Simulation summary

When the aqueous cleavage of the Si-O bond of Si(OSiH3)2(OH)-OSiH3 (a cluster model of SiO2) by F⁻ with NH4⁺ (3 further explicit waters, etchant at 1 mol/L, its parts already together, associative path) is calculated with ωB97M-V/SMD//B3LYP-D4 (remark: this method missed its lab check), the Gibbs free energy of the reactant complex relative to the separated reactants at 25 °C is 19.1 kJ/mol, the activation free energy from the separated reactants to the first transition state (Si–F bond formation) at 25 °C is 39.4 kJ/mol, the relative Gibbs energy of the intermediate adduct (25 °C, separated reactants taken as zero) is 24.9 kJ/mol, the G(TS2) − G(separated reactants) for the Si–O bond-breaking step at 25 °C is 70.2 kJ/mol and the ΔG of the product complex vs. separated reactants (25 °C) is 26.9 kJ/mol.
We ran ωB97M-V without VV10//ωB97X-D3(BJ) on gaseous Ga(SH)3 (name: tris(sulfanyl)gallium) and found that its μ_tot is 0.03 D.
We ran r2SCAN+rVV10//rev-vdW-DF2 on HI* on NiSi(010) (Ni/Si termination, cell with b < a < c) (remark: the same calculation in rev-vdW-DF2 missed its lab check on binding energies) and found that its adsorption Gibbs free energy ΔG_ads(T, p) at T = 200 °C and p = 10 Pa, harmonic approximation is 0.59 eV, its adsorption Gibbs free energy ΔG_ads(T, p) at T = 300 °C and p = 10 Pa, harmonic approximation is 0.80 eV and its adsorption Gibbs free energy ΔG_ads(T, p) at T = 400 °C and p = 10 Pa, harmonic approximation is 1.01 eV.
We ran rev-vdW-DF2//r2SCAN+rVV10 on the ligand transfer F* + SiBr4 → Br* + SiFBr3, which hands Br to a top La atom (originally bonded to 9 F) on LaF₃(0001) slab (1.33 nm² surface cell) (remark: not checked against measurements) and found that its ΔE_ads before reaction (negative if bound) is -0.52 eV, its E_rxn, isolated reactants to isolated products is -0.63 eV, its energy of the adsorbed product state with respect to the separated reactants is -1.13 eV and its E_des of the gaseous product is 0.51 eV.
We ran HSE06 at r2SCAN's lattice on the H-Ti pair (Hᵢ–Ti_Si) in 4H-SiC (4H polytype, charge +1, Cs symmetry, local vibrational mode: the highest of 2, mainly a stretch of C-H) (remark: rough, as the stretch pulls hard on its neighbours) and found that its harmonic wavenumber is 3258 cm^-1.
When the pre-reaction complex of the gas-phase protolysis ZrF₄ + HCOOH → Zr(HCOO)F₃ + HF (2S+1 = 1) is calculated with ωB97X-D3(BJ), the d(Zr–F) for the bond broken by the reaction is 1.98 Å, the MBO of the Zr–F bond that breaks in the reaction is 0.67, the d(H–O) for the bond broken by the reaction is 1.00 Å, the MBO of the H–O bond that breaks in the reaction is 0.88, the Zr–O distance (bond formed in the reaction) is 2.32 Å and the Mayer bond order of the new Zr–O bond made by the reaction is 0.28.
When the reaction H₂O + GeH₃(GeH₃) → H₂ + GeH₂(OH)(GeH₃) in aqueous solution (1 M undissociated species in pure water, implicit solvent only) is calculated with ωB97M-V/C-PCM//B3LYP-D4 (remark: checked against only a few measurements), the reaction free energy at 25 °C is 2.5 kJ/mol.
When AlHMe2 adsorbed on bare cubic TaN(100), distorted (coverage 0.65 per nm², intact) is calculated with rev-vdW-DF2 (remark: the same calculation in r2SCAN+rVV10 missed its lab check; the thin slab distorts; counts from the monomer, though the vapour can be largely dimers; the surface is metastable, as it has a lower form), the adsorbate binding energy E_b (more negative = stronger binding) is -2.50 eV.
When a single Mo adatom on Ru(0001) with Cr in a quarter of its top layer is calculated with PBEsol (remark: not checked against measurements; the added element's arrangement is assumed), the ΔE_hop, easy direction is 0.705 eV.
We ran rev-vdW-DF2 on an ordered monolayer of the carboxylic acid C3H6O2 (R-COOH → RCOO* + H*, R = ethyl, H* on a surface anion) on bare monoclinic WO₃(001) substrate (remark: this kind of calculation missed its lab check; at one density or more, protons moved, so the layer isn't quite the equation's product) and found that its more stable of the coverages 1.84 and 3.69 by energy per molecule is 3.69 molecules/nm².
When the gas-phase reaction Ga(nBu)Cl2 → GaHCl2 + C4H8 (C4H8: 1-butene) is calculated with PBE0-D3(BJ), the size of the imaginary frequency along the reaction coordinate at the transition state is 753 cm^-1, the d(C-H) of the breaking bond in the transition state is 1.720 Å, the d(Ga-C) of the breaking bond in the transition state is 2.059 Å and the TS Ga-H bond distance (bond being made) is 1.657 Å.
We ran PBEsol on r2SCAN+rVV10 geometries on a free-standing (100) film of 8 cation layers cut from tetragonal (P42/nmc) HfO2 (indexed on a 3.6 × 3.6 × 5.2 Å cell, with 3 H2O taken up on each face per 37 Å² cell) (remark: the same calculation in r2SCAN+rVV10 missed its lab check; it may have no barrier to the lower form; only metastable) and found that its surface energy σ (mean of both faces, relative to the crystal and free H2O at 0 K) is -0.3 J m-2.
We ran PBEsol on Y on Al's site in theta-CuAl2 (I4/mcm) (remark: not checked against measurements) and found that its V_rel is 13.0 Å^3, its strain derivative of the formation energy under tensile biaxial strain in the (001) plane is -4 meV/% and its ∂E_form/∂ε for [100] uniaxial loading with free lateral relaxation, tensile strain positive is -1 meV/%.
When the reaction [C4H9O3P]H* + Hf(MeCp)2Me(OMe) → [C4H9O3P]Hf(MeCp)2(OMe)* + CH4 (Hf(MeCp)2Me(OMe) = methoxo(methyl)bis(methylcyclopentadienyl)hafnium) at a full inhibitor layer of butylphosphonic acid (bound by BuPO3H2 + OH* → PC4H10O3* + H2O; 3.4 per nm²) on amorphous SiO2 with 4.1 OH per nm² (1.45 nm² cell) is calculated with HSE06-D3(BJ)//r2SCAN+rVV10 (remark: not checked against measurements; a spectator ligand has slipped on or left its metal; one patch of a glass that a learned potential made; the slab has a lower form), the reaction energy with the products still adsorbed, referenced to the separated reactants is -1.95 eV.
We ran rev-vdW-DF2 on SiH₃N(CH₃)₂ on Si-terminated h-MoSi₂(101̄1) (remark: this method missed its lab check) and found that its adsorption energy ΔE_ads (exothermic negative) is -0.70 eV and its formation energy referenced to gas-phase CH₄, NH₃, SiH₄ and H₂ is 0.92 eV.
When the splitting of surface-bound SiCl₂N(C(CH₃)(NCH₃))(CH₃) into surface-bound SiClN(C(CH₃)(NCH₃))(CH₃) and one chlorine adatom on the Ni-terminated (100) face of δ-phase Ni₂Si (unit cell with b < a < c) is calculated with r2SCAN+rVV10//rev-vdW-DF2 (remark: not checked against measurements), the reaction energy with each species adsorbed separately is -0.38 eV.
When the B interstitial in AlSb is calculated with r2SCAN+rVV10 with HSE06 band edges (remark: a lower state may be missing), the minimum stable charge q_min is -1 e.
When one yttrium atom on free-standing graphene with a six-atom hole (one ring) whose 6 rim atoms each carry one hydrogen atom is calculated with HSE06+rVV10 on r2SCAN+rVV10 geometries (remark: not checked against measurements), the energy barrier for passing through the monolayer from the landing site is 1.38 eV.
We ran DLPNO-CCSD(T)/CBS//B3LYP-D4 plus ωB97M-V/SMD solvation with no outer waters on the complexation reaction [TiF₂(OH)₂(H₂O)₂] + HF ⇌ [TiF₃(OH)(H₂O)₂] + H₂O in aqueous medium (remark: not checked against measurements, and ωB97M-V/SMD's mean absolute error on binding constants is 8.1 log units) and found that its log K_eq at 25 °C is 8.4.
We ran DD-PBE0 on HSE06 geometries on Cr on Si's site in β-Si3N4 (P63/m) (charge -1, spin 3/2, about Cs symmetry) and found that its combined contribution of all chromium atoms to the net spin magnetisation is 2.72 electrons, its combined contribution of all nitrogen atoms to the net spin magnetisation is 0.19 electrons and its combined contribution of all silicon atoms to the net spin magnetisation is 0.10 electrons.
We ran detailed balance with unit sticking on rev-vdW-DF2 on CH₂CCH₂ on the Al/Ir-terminated (110) surface of IrAl (remark: this method missed its lab check on binding energies) and found that its log10 k_des(200 °C) in s⁻¹ is -0.6, its log10 k_des(300 °C) in s⁻¹ is 2.6 and its log10 k_des(400 °C) in s⁻¹ is 4.8.
When an In atom (bonded to 5 O; 2.58 Å from the defect) at interstitial H (charge +1; as a hydroxyl; nearest metals In at 2.6 Å, In at 2.6 Å, In at 2.9 Å, In at 3.0 Å and In at 3.2 Å) in amorphous-phase In₂O₃ is calculated with LAK on r2SCAN geometries (remark: such values missed their lab check, which had only other elements; a learned potential made the glass), the quadrupole coupling constant C_Q of ¹¹⁵In is 162 MHz.
When a Zn atom (bonded to 4 O at 1.91 to 2.02 Å) in amorphous In-Ga-Zn oxide (In:Ga:Zn = 2:2:1) (defect-free, quenched sample 8) is calculated with LAK on r2SCAN geometries (remark: such values missed their lab check; a learned potential made the glass), the zinc-67 quadrupolar coupling C_Q is 17.8 MHz.
We ran HSE06 on a N substitutional on O in cubic Y₂O₃ (charge 0, spin 1/2, about C1 symmetry, nucleus: N with 4 Y at 2.29 to 2.42 Å, part of the defect and with the most spin) and found that its net p-electron spin within the atom's projector augmented-wave sphere is 0.517 electrons.
When the wet chemical oxidation of the Si-Si bond of Si(SiH₃)F₂-SiH₃ (Si cluster model) with aqueous Cl₂ (microsolvated by 3 additional H2O, c(etchant) = 1 mol/L, oxidation in multiple steps) is calculated with DLPNO-CCSD(T)/CBS//B3LYP-D4 plus ωB97M-V/SMD solvation (remark: this method missed its lab check; the change with temperature is unreliable), the log10 of the pseudo-first-order Eyring rate constant per bond in s⁻¹ at 80 °C and 1 mol/L etchant is -0.9.
We ran ωB97M-V//ωB97X-D3(BJ) on gaseous C6H5F (name: fluorobenzene) and found that its vertical ionization energy is 9.26 eV and its adiabatic ionization potential is 9.01 eV.
We ran optB86b-vdW on r2SCAN geometries on Ag impurity in WC (P6̄m2) (chemical-potential range limited by precipitation of the pure elements or by vacancies forming spontaneously, without other compounds as competing phases) (remark: the same calculation in r2SCAN missed its lab check; this route is in doubt) and found that its Q (V_C mechanism, equilibrium, W-rich, from the most stable site) is 8.69 eV and its equilibrium activation energy for diffusion by the C vacancy mechanism, relative to its most stable site (C-rich limit) is 10.16 eV.
We ran HSE06 on r2SCAN+rVV10 geometries on HfO₂, tetragonal, S.G. P42/nmc, cation sites 3.12% Al and 3.12% Nb (0 GPa, Hf₃₀AlNbO₆₄ quasirandom supercell, single configuration) (remark: not checked against measurements) and found that its ΔE_HOMO relative to the polar Pca2_1 phase, aligned at the anions is -0.18 eV and its conduction band minimum relative to that of the polar Pca21 phase (aligned at the anions) is 0.19 eV.
When a Ga atom (bonded to 4 O at 1.81 to 1.87 Å) in a-InGaZnO (In:Ga:Zn = 1:4:1) (quenched sample no. 1, free of defects) is calculated with r2SCAN with semicore states (remark: such values missed their lab check; a learned potential made the glass), the gallium-71 quadrupolar coupling C_Q is 20.4 MHz.
When Ga on Si's site at the coherent twin boundary on (111) in Si (Fd-3m) (charge 0, with its carrier, as in a heavily doped crystal) is calculated with r2SCAN (VASP), the relaxation volume Ω_rel in the bulk-like region distant from the fault is 2.6 Å^3.
When the gas-phase dissociative ionization e⁻ + InCpCl2 → InCpCl⁺ (rearranged) + Cl + 2 e⁻ is calculated with B2GP-PLYP-D3(BJ)//ωB97X-D3(BJ) (remark: not checked against measurements), the reaction threshold energy from thermochemistry at 0 K is 10.31 eV.
When diffusion of Mn along the coincidence interface between Cu(111) and Ti-terminated TiN(111) (lattices matched 4:3 by surface cells, in-plane rotation 30°, TiN lattice strained to fit by -2.4% and -2.4%) is calculated with PBEsol (remark: the same calculation in r2SCAN missed its lab check; an idealized interface), the migration energy of the Mn–vacancy pair on Cu sites along [1̄01] is 0.68 eV and the migration energy of the Mn–vacancy pair on Cu sites along [12̄1] is 0.68 eV.